Calculated properties

Crystal  Space group  Case  Theory  Remark  E$_f$ [eV]
LiCa$_2$RuO$_6$  P2$_1$/c  neutral point defect $\mathrm{V_{Li}}$, pure-element reservoirs, 40-atom supercell  DFT-r2SCAN  -  4.75
In8Te3Se4S  Pm  neutral O interstitial, 32-atom cell, from the pure elements  r2SCAN+D3(BJ)-ATM  -  -1.87
La$_2$Au$_3$ZnGa$_4$  P$\bar{4}$m2  neutral point defect $\mathrm{La_{Ga}}$ (site 3 of 3), pure-element reservoirs, 30-atom supercell  PET-OMAD-S (machine-learned potential)  -  0.95
Hg7Se3Te4  Cm  neutral Se vacancy (site 1 of 3), 42-atom cell, from the pure elements  DFT (LDA)  doubtful: it includes the strain energy of another functional's geometry  1.79